{"compound": "reaction Al(C2H5)* → Al* + C2H5* on Al/Cu-terminated η2-CuAl(001) (axes b < c < a)", "method": "rev-vdW-DF2", "Al-C bond length in the transition state (breaking bond) [angstrom]": 3.22, "imaginary frequency of the transition state (magnitude, rigid slab) [cm^-1]": 23, "net Bader charge of the adsorbate at the transition state [e]": -0.77, "ΔZPE‡ (forward) [eV]": -0.03}